First-principles data

| compound | space group | case | functional | remark | result |
|---|---|---|---|---|---|
| Rh3Ni4 | No. 139 | (001) facet, 12.2 Å thick film | DFT-r2SCAN | - | average nearest-neighbor distance 2.513 Å; film thickness measured between the outermost atomic centers 10.38 Å; smallest interatomic separation 2.487 Å |
| chromium nitride | No. 87 | (100) facet, 11.2 Å thick film | SOGGA | doubtful: it includes the strain energy of another functional's geometry | surface energy 1.6 J/m^2 |